DFT results

HISS gives CoPdAu2In [P3m1] (+2% uniaxial strain along [0001]) a mean atomic volume of 18.5 Å^3/atom.